Q: What does DFT (PBEsol) give for LaRhGe3 in I4mm?
A: The density of states within about 0.2 eV of the Fermi level is 0.339 states/eV per atom.

Q: What does r2SCAN meta-GGA give for orthorhombic CrIr5 in No. 65 (remark: doubtful: two programs disagree under PBEsol)?
A: The density of states within about 0.2 eV of the Fermi level is 0.729 states/eV per atom and the largest spin moment on one atom is 2.341 μB.

Q: What does DFT (PBEsol) give for tetragonal Hf2PdPt3 in No. 99 (at the lattice parameters of Hf2PdAu3)?
A: The density of states within about 0.2 eV of the Fermi level is 0.572 states/eV per atom, the Drude plasma energy (mean over directions) is 4.185 eV, the Drude plasma energy (in the basal plane) is 4.529 eV, the Drude plasma energy (along c) is 3.394 eV, the resistivity times mean free path, ρλ (mean over directions) is 13.71 10⁻¹⁶ Ω m² and the resistivity times mean free path, ρλ (in the basal plane) is 12.14 10⁻¹⁶ Ω m².

Q: What does LAK give for tetragonal WPd3In2 in No. 123?
A: The density of states within about 0.2 eV of the Fermi level is 0.512 states/eV per atom.